H-covered Si(001)-2×1, strained by −3.0% in its plane, neutral Ga atom on Si's site, 2.22 nm² cell by r2SCAN+rVV10 -> Hirshfeld charge of the Ga atom (in the top atomic layer) 0.08 e, Hirshfeld charge of the Ga atom (in the second atomic layer) 0.00 e, Hirshfeld charge of the Ga atom (in the third atomic layer (between the dimer rows)) 0.01 e, Hirshfeld charge of the Ga atom (in the third atomic layer (under a dimer row)) 0.00 e, Hirshfeld charge of the Ga atom (in the fourth atomic layer (between the dimer rows)) 0.00 e, Hirshfeld charge of the Ga atom (in the fourth atomic layer (under a dimer row)) -0.01 e